DFT results

1. TaPd6Zn (P4/mmm), pressure: 9 GPa: HSE12s computed bandgap 0.00 eV
2. C10H10O4Te2 (P-1): SG4 computed bandgap 2.42 eV
3. CaIn2PbCl6 (R3): AM05 ΔHf -1.45 eV per atom
4. VAu5As (P4/mmm): DFT-LDA (remark: not the ground state) elastic constant C13 130.2 GPa, elastic constant C33 170.7 GPa, elastic constant C44 41.33 GPa, highest spin moment of any atom 2.122 μB, E_MCA (positive: easy axis, negative: easy plane) 0.348 meV/atom, magnetocrystalline anisotropy constant K (K > 0 for an easy axis) 3.196 MJ/m³